Calculated properties

Task: estimate the r2SCAN+U result for As1 Ca5 Cr4 Na1 O24 Si5 (I-4c2).
Answer: formation energy -2.9 eV/atom

Task: estimate the r2SCAN+U result for O6 Te1 W1 (P21/c).
Answer: formation energy -1.6 eV/atom

In experiments on Ag2F (P-3m1), the formation enthalpy is -211 kJ/mol (298.15 K).
Q: What does r²SCAN give for silver subfluoride (Ag2F)?
A: The formation energy is -0.8 eV/atom.

Task: estimate the LAK result for Be11Al2Si11P24 (C2).
Answer: formation energy -0.4 eV/atom